Within transition-state theory on optB88-vdW//r²SCAN+rVV10, the reaction Mo(NtBu)2(NMe2)2 → Mo(NtBu)(NMe2)2* + NtBu* (Mo(NtBu)2(NMe2)2 = bis(tert-butylimido)bis(dimethylamido)molybdenum) at a full inhibitor layer of trimethoxy(propyl)silane (bound by Si(nPr)(OMe)3 → SiC5H13O2* + CH2O* + ½ H2; 2.0 per nm²) on clean W(110) (cell footprint 1.48 nm², gas pressure set to 10 Pa) (remark: not checked against measurements; from a constrained structure, not a true saddle; its electronic state is in doubt; with estimated vibrations) is found to have a log10 of the rate constant of the reaction from the adsorbed state in s⁻¹ (250 °C) of -70.6.
a free-standing (100) slab of tetragonal (P42/nmc) Hf₀.₅Zr₀.₅O₂ with 5 cation layers (pristine surface, alternating planes of hafnium and zirconium, indexed using lattice parameters 3.6, 3.6 and 5.2 Å) was studied in one-shot HSE06 on r²SCAN+rVV10 orbitals and geometries (remark: not checked against measurements; the k-mesh can miss a band edge), where its ionisation energy (mean of both faces) equals 6.20 eV, its electron affinity (mean of both faces) equals 1.44 eV and its computed band gap (counting any surface states) equals 4.75 eV.
Tricarbonyl(trimethylenemethane)ruthenium adsorbed on a-SiO₂ in the dried state (surface concentration of free OH: 1.4/nm²) with Si sites that are strained and exposed (in-plane cell area 1.45 nm²) was studied in optB88-vdW//r²SCAN+rVV10 (remark: not checked against measurements; one patch of a glass that a learned potential made; the slab has a lower form), where its molecular adsorption energy (negative if bound) equals -0.89 eV.
Within PBE0-D3(BJ)/SMD//B3LYP-D4, the aqueous cleavage of the Al-N bond of [Al(OH)3-NH2]⁻ (a cluster model of AlN in an alkali) by H2O2 (keeping its O-O bond) (pathway with the entering group first bound to the metal, at 1 M etchant with 3 more explicit waters) (remark: this method missed its lab check; includes the metal's uptake of water; the metal may hold too few waters) is found to have a Gibbs energy of the reactant complex relative to the separated reactants (25 °C) of -56.8 kJ/mol, a Gibbs energy of the first transition state relative to the separated reactants (Al-O forms, 25 °C) of -17.5 kJ/mol, a Gibbs energy of the intermediate relative to the separated reactants (with the bond whole and a new group other than water on the metal, 25 °C) of -57.9 kJ/mol, a Gibbs energy of the second transition state relative to the separated reactants (Al-N breaks, 25 °C) of -43.9 kJ/mol and a Gibbs energy of the product complex relative to the separated reactants (25 °C) of -68.3 kJ/mol.